DFT results

In6GaBi (P4/mmm), neutral Ga interstitial, 32-atom cell, from the pure elements; r2SCAN meta-GGA; formation enthalpy 0.3 eV
MgHgZn4Te6 (Cm), Hg_i (q = 0) center, supercell size: 36 atoms, reference: pure elements; r²SCAN+SOC (remark: doubtful: it includes the strain energy of another functional's geometry); formation enthalpy 1.3 eV
NbNiCuAl (F-43m), neutral Nb vacancy, 32-atom cell, from the pure elements; r²SCAN+rVV10; formation enthalpy -1.0 eV
Mg5Au6Ga (C2/m), V_Mg (q = 0) center (next to 8 Au and 6 Mg), supercell size: 24 atoms, reference: pure elements; DFT (PBEsol) (remark: doubtful); formation enthalpy 1.7 eV
Mg2Rh (I4/mmm), V_Rh (q = 0) center, 27-atom cell, Mg-rich growth conditions; HSE06 hybrid DFT (remark: doubtful: it includes the strain energy of another functional's geometry); formation enthalpy 0.5 eV
VCr3 (P4/mmm), Vac_Cr (q = 0) center (next to 8 Cr), 32-atom cell, Cr-rich growth conditions; PET-OMat-S (machine-learned potential); formation enthalpy 3.7 eV
Sc2Hf2Zr (R-3m), Hf_i (q = 0) center, supercell size: 35 atoms, reference: pure elements; HSE06 hybrid DFT (remark: doubtful: it includes the strain energy of another functional's geometry); formation enthalpy 2.6 eV
Hf3CN2 (P4/mmm), neutral N vacancy (site 1 of 3), 48-atom cell, from the pure elements; r²SCAN+SOC (remark: doubtful: it includes the strain energy of another functional's geometry); formation enthalpy 3.8 eV
LaLuSc2Se6 (P3m1), V_Sc (q = 0) center (site 2 of 2), supercell size: 30 atoms, reference: pure elements; r2SCAN meta-GGA (remark: doubtful: it includes the strain energy of another functional's geometry); formation enthalpy 6.3 eV
Sr2Zn2Sb2O (P63/mmc), V_O (q = 0) center, supercell size: 42 atoms, reference: pure elements; r²SCAN+D3(BJ); formation enthalpy 4.1 eV
Mn2Fe4PdNi5 (P2/m), V_Ni (q = 0) center (next to 6 Fe, 2 Mn, 3 Ni and 1 Pd), supercell size: 24 atoms, reference: pure elements; DFT (PBEsol); formation enthalpy 2.3 eV
KAsS3 (P21), V_K (q = 0) center, supercell size: 30 atoms, reference: pure elements; r2SCAN meta-GGA; formation enthalpy 3.9 eV
Co3Pt5 (Cmmm), V_Co (q = 0) center (next to 2 Co and 10 Pt), 32-atom cell, Co-rich growth conditions; DFT (PBEsol); formation enthalpy 1.1 eV
Sc2AgGa (Fm-3m), Ag_Sc (q = 0) center, supercell size: 32 atoms, reference: pure elements; HSE06 hybrid DFT (remark: doubtful: it includes the strain energy of another functional's geometry); formation enthalpy 1.1 eV
Ba2YAuO6 (Fm-3m), neutral Y vacancy, 40-atom cell, from the pure elements; r²SCAN+rVV10; formation enthalpy 13.4 eV
NaSeAsS (Cc), O_i (q = 0) center, supercell size: 32 atoms, reference: pure elements; HSE06 hybrid DFT; formation enthalpy -0.6 eV
In3GaAl3P7 (Cm), V_P (q = 0) center (site 7 of 7), supercell size: 42 atoms, reference: pure elements; SOGGA (remark: doubtful: it includes the strain energy of another functional's geometry); formation enthalpy 2.2 eV
Mg3La3Ir2Au (P31m), Mg_Ir (q = 0) center, supercell size: 27 atoms, reference: pure elements; PET-MAD-S 1.6 (machine-learned potential); formation enthalpy 1.9 eV
Zn7Al (C2/m), V_Zn (q = 0) center (next to 12 Zn), 32-atom cell, Al-rich growth conditions; PET-OMAD-S (machine-learned potential); formation enthalpy 0.4 eV
Ba3Pd4Au4 (I-42m), neutral Ba vacancy, 33-atom cell, from the pure elements; r2SCAN meta-GGA; formation enthalpy 3.4 eV
Ga3N2P (P3m1), V_Ga (q = 0) center (next to 3 N), supercell size: 24 atoms, reference: pure elements; DFT-LDA (remark: doubtful: it includes the strain energy of another functional's geometry); formation enthalpy 4.7 eV
Ga6Al2N3As5 (P1), V_N (q = 0) center (site 1 of 3), supercell size: 32 atoms, reference: pure elements; DFT-LDA (remark: doubtful: it includes the strain energy of another functional's geometry); formation enthalpy 1.9 eV
La2Ir3PtSn4 (P-4m2), V_La (q = 0) center, supercell size: 30 atoms, reference: pure elements; rev-vdW-DF2 (remark: doubtful: it includes the strain energy of another functional's geometry); formation enthalpy 4.2 eV
RbSnCl2I (P-1), V_Cl (q = 0) center, supercell size: 30 atoms, reference: pure elements; HSE06 hybrid DFT; formation enthalpy 2.7 eV